Calculated properties

With DFT-HSE06, we obtain for tin on the hafnium site adjacent to zirconium on the hafnium site (SnHf–ZrHf) in monoclinic hafnia (charge -1, spin 1/2, about C1 symmetry, nucleus: Hf with 7 O at 2.06 to 2.23 Å, 4.0 Å from the atom with the most spin) (remark: this charge is never the stable one; the isotropic part lacks core polarization) an isotropic hyperfine coupling constant of ¹⁷⁷Hf of 7.03 MHz and a ¹⁷⁷Hf anisotropic hyperfine parameter b (A∥ = a + 2b) of 0.79 MHz.